When Zr4NbC4 (zirconium niobium carbide) in #87 is calculated with N12, the N(E) within ~0.4 eV of EF is 0.417 states/eV per atom.
We ran DFT-PBEsol on a neutral Al-on-Ru antisite (next to 9 Al, 4 Cu and 1 Ru) in Ru3CuAl6 in Amm2 (30-atom cell) and found that its N(E) within ~0.4 eV of EF is 0.273 states/eV per atom.
When Ag substituting for Cu (next to 8 Cu and 4 Rh) in RhNiCu6 in P4/mmm (1 in 24) is calculated with TM, the N(E) within ~0.4 eV of EF is 0.786 states/eV per atom.
We ran DFT-PBEsol on a neutral Ir vacancy in BaPtIrGe2 in I-4m2 (25-atom cell) and found that its N(E) within ~0.4 eV of EF is 0.439 states/eV per atom.
When the Rh-Ni-Al compound RhNi3Al4 in #123 is calculated with DFT-PBEsol, the N(E) within ~0.4 eV of EF is 0.416 states/eV per atom.
We ran DFT-r2SCAN on a Li_Au center (9-fold site) in Sr-Mg-Au compound Sr3Mg4Au4 in #71 (1 in 12) and found that its N(E) within ~0.4 eV of EF is 0.481 states/eV per atom.
When Ni6Ga8Al in R-3 is calculated with DFT-PBEsol, the N(E) within ~0.4 eV of EF is 0.280 states/eV per atom.
When Gd substituting for La in LaPdSi in I41md (10% Gd) is calculated with DFT-HSE06, the N(E) within ~0.4 eV of EF is 0.480 states/eV per atom, the spin polarization around the Fermi energy is 0.71 %, the net spin magnetization integrated over the cell is 7.147 μB and the largest single-site spin moment (m_max) is 7.141 μB.
We ran DFT-PBEsol on a Fe_Pd^0 center (site 4 of 5) in Ta-Fe-Pd compound TaFePd14 in #123 (32-atom cell) and found that its N(E) within ~0.4 eV of EF is 0.962 states/eV per atom, its spin polarization around the Fermi energy is -13.52 %, its net spin magnetization integrated over the cell is 11.73 μB and its largest single-site spin moment (m_max) is 3.251 μB.
We ran DFT-r2SCAN on a Fe_Ru center in Ru-Sn compound RuSn2 in #140 (12.5% Fe) and found that its N(E) within ~0.4 eV of EF is 0.563 states/eV per atom, its spin polarization around the Fermi energy is -8.82 %, its net spin magnetization integrated over the cell is 3.104 μB and its largest single-site spin moment (m_max) is 2.831 μB.
We ran DFT-r2SCAN on a P_N center in LaNiN (lanthanum nickel nitride) in #131 (1 in 8) and found that its N(E) within ~0.4 eV of EF is 0.478 states/eV per atom.
We ran optB88-vdW on TaMo3S7Se in #156 and found that its N(E) within ~0.4 eV of EF is 0.198 states/eV per atom.
We ran DFT-r2SCAN on Fe7Co in Pmmm and found that its N(E) within ~0.4 eV of EF is 0.606 states/eV per atom, its spin polarization around the Fermi energy is -54.23 % and its largest single-site spin moment (m_max) is 2.896 μB.
When a Zn_Ni center in Sr-Ni-Cu-Ga compound SrNiCu2Ga4 in #166 (1 in 4) is calculated with SG4, the N(E) within ~0.4 eV of EF is 0.340 states/eV per atom.
When a neutral Pt interstitial in ScPtGe in Pnma (24-atom cell) is calculated with DFT-r2SCAN, the N(E) within ~0.4 eV of EF is 0.326 states/eV per atom.
When a V_Pt^0 center (next to 6 Se) in TiPt2SSe5 in #156 (36-atom cell) is calculated with HSE06+D3(BJ), the N(E) within ~0.4 eV of EF is 0.150 states/eV per atom.
We ran DFT-r2SCAN on a neutral In vacancy in LaRhIn in P31m (27-atom cell) and found that its N(E) within ~0.4 eV of EF is 0.696 states/eV per atom.
We ran HSEsol on a neutral Rh interstitial in Mg2RhGa in P63/mmc (32-atom cell) and found that its N(E) within ~0.4 eV of EF is 0.347 states/eV per atom.
We ran DFT-PBEsol on an In_i^0 center in Sc6In2O (scandium indium oxide) in #225 (36-atom cell) and found that its N(E) within ~0.4 eV of EF is 0.998 states/eV per atom.
When Ge substituting for Cr in rock-salt CrN in Fm-3m (1 in 16) is calculated with r²SCAN+rVV10 (remark: not the ground state), the N(E) within ~0.4 eV of EF is 0.178 states/eV per atom, the spin polarization around the Fermi energy is 35.59 %, the net spin magnetization integrated over the cell is 44.41 μB and the largest single-site spin moment (m_max) is 2.661 μB.
We ran DFT-PBEsol on Sr2Ag2AsSb in #38 and found that its N(E) within ~0.4 eV of EF is 0.130 states/eV per atom.
We ran DFT-HSE06 on Sr2Pt4CuAl3 in P-4m2 and found that its N(E) within ~0.4 eV of EF is 0.362 states/eV per atom.
When an Al_Mg center (next to 3 In, 3 Ir, 4 Mg and 1 Ni) in Mg-Ir-Ni-In compound Mg4IrNiIn2 in #187 (25% Al) is calculated with DFT-r2SCAN, the N(E) within ~0.4 eV of EF is 0.371 states/eV per atom.
We ran DFT-PBEsol on a Sn_i^0 center in GeSi6C6Sn in #8 (28-atom cell) and found that its N(E) within ~0.4 eV of EF is 0.164 states/eV per atom.
When an In_Ge center in ThFe2Ge2 (thorium iron germanide) in #139 (1 in 10) is calculated with DFT-r2SCAN, the N(E) within ~0.4 eV of EF is 0.726 states/eV per atom.
When a v_Se^0 center (site 2 of 3) in Mo3VS5Se3 in #156 (36-atom cell) is calculated with HSE06+D3(BJ), the N(E) within ~0.4 eV of EF is 0.048 states/eV per atom, the spin polarization around the Fermi energy is 6.86 %, the net spin magnetization integrated over the cell is 3.033 μB and the largest single-site spin moment (m_max) is 1.128 μB.
When a Pd_Au center in Zr4AuSnC2 (zirconium gold tin carbide) in #187 (1 in 4) is calculated with r²SCAN+SOC, the N(E) within ~0.4 eV of EF is 0.483 states/eV per atom.
When V substituting for Si in ZrNi2Si2 in I4/mmm (1 in 10) is calculated with DFT-HSE06, the N(E) within ~0.4 eV of EF is 0.416 states/eV per atom.
When a N_S center (next to 2 Mo and 1 Nb) in NbMo3S3Se5 in #8 (1 in 6) is calculated with r²SCAN+rVV10 (remark: doubtful: the average over energy may be far from the value at the Fermi level itself, and can even change the other way), the N(E) within ~0.4 eV of EF is 0.309 states/eV per atom.
We ran DFT-HSE06 on a Cd_Zn center in Ba-Mg-Zn compound Ba3Mg2Zn in #123 (1 in 4) and found that its N(E) within ~0.4 eV of EF is 0.787 states/eV per atom.
When Fe2SSe in P4mm is calculated with r²SCAN+rVV10 (remark: doubtful), the N(E) within ~0.4 eV of EF is 0.628 states/eV per atom.
When an Al_Ge center (site 5 of 5) in Ge5Si3C6 in #8 (1 in 20) is calculated with GFN1-xTB (tight binding), the N(E) within ~0.4 eV of EF is 0.038 states/eV per atom.